Calculated properties

When 3C-SiC (space group F-43m) doped with 1.8×10²¹ cm⁻³ P occupying 3.7% of the Si sites (non-SOC calculation, ordered array of neutral impurities, host at its undoped r2SCAN lattice constants) is calculated with HSE06 on r2SCAN geometries (remark: not checked against measurements), the shift of the valence band edge on doping (aligned at the host's cores) is -0.055 eV, the spectral weight kept by the valence band edge is 98 %, the share of the valence band edge on P is 0.8 %, the shift of the conduction band edge on doping (aligned at the host's cores) is -0.133 eV, the spectral weight kept by the conduction band edge is 99 % and the share of the conduction band edge on P is 5.4 %. When a (100) superlattice of rutile TiO2 and GeO2 (3 and 1 cation planes in turn, stress-free, space group P2/m, the ideal rutile cell's axes) is calculated with PBEsol (remark: the same calculation in r2SCAN+rVV10 missed its lab check; undoped rutile TiO2 comes out much too soft), the soft-mode frequency along a is 175 cm-1, the soft-mode frequency along b is 175 cm-1, the soft-mode frequency along c is 66 cm-1, the soft-mode share of the ionic permittivity along a is 0.25, the soft-mode share of the ionic permittivity along b is 0.75 and the soft-mode share of the ionic permittivity along c is 0.54. When a freestanding (101)-oriented tetragonal HfO₂ (P42/nmc) thin film with a thickness of 5 cation layers (indexed in a 3.6 × 3.6 × 5.2 Å basis, double-sided H₂O adsorption, 6 per side per 45 Å² cell) is calculated with r2SCAN+rVV10 (remark: this method missed its lab check), the surface energy (mean of both faces, relative to the crystal and free H2O at 0 K) is -0.86 J/m² and the energy change from the bare film (per H2O taken up, negative if favorable) is -1.125 eV. We ran rev-vdW-DF2//r2SCAN+rVV10 on RuO4 adsorbed on a full inhibitor layer of benzenethiol (bound by PhSH + NH2* → C6H5S* + NH3; 3.4 per nm²) on a-Si₃N₄ slab terminated by NH₂ (4.3 nm⁻²) and NH (4.3 nm⁻²) (1.16 nm² supercell) (remark: not checked against measurements; one patch of a glass that a learned potential made; the slab has a lower form) and found that its molecular adsorption energy (negative if bound) is -0.30 eV. When interstitial He (Heᵢ) diffusion in Ni (Fm-3m, #225) (ferromagnetic, highest transition state on the 3D diffusion path, He with 4 Ni neighbors) is calculated with RPBE, the shortest He-Ni distance is 1.70 Å, the distance of He from the nearest ideal Ni site is 1.44 Å and the length of He's hop is 1.78 Å. When the metal atom (of those within 4 Å) whose 1s level changes most at an O vacancy (charge +2) in InGaZnO₄ (amorphous) is calculated with r2SCAN ΔSCF (remark: not checked against measurements; a learned potential made the glass; without the cell's charged background, about 0.2 eV higher per unit of positive charge; some sites include a lasting rearrangement of the glass), the core-level Zn 2p binding-energy shift (relative to its element's mean in the defect-free film, mean over the 20 sites where it's bonded to 4 O) is 0.35 eV. We ran PBEsol on HSE06 geometries on the point defect Pᵢ in zincblende InP (charge 0, spin 1/2, about Cs symmetry, nucleus: P with 1 P at 2.13 Å and 3 In at 2.45 to 2.94 Å, part of the defect and with the most spin) and found that its net spin on the atom (in its Voronoi cell) is 0.492 electrons. When an O atom (bonded to 1 In and 2 Ga; 2.86 Å from the defect) at interstitial H (charge -1; as H on metal; nearest metals Zn at 1.6 Å, Ga at 1.8 Å, Ga at 2.7 Å, Ga at 3.4 Å and Ga at 3.4 Å) in amorphous In-Ga-Zn oxide (In:Ga:Zn = 1:4:1) is calculated with r²SCAN (remark: not checked against measurements; a learned potential made the glass; usually not the lowest form at this charge; without the cell's charged background, about 0.2 eV higher per unit of positive charge; with the core hole its sign may differ), the initial-state O 1s binding-energy shift (relative to its element's mean in the defect-free film) is -0.58 eV and the initial-state O 1s binding-energy shift (relative to the same atom without the defect) is 0.02 eV.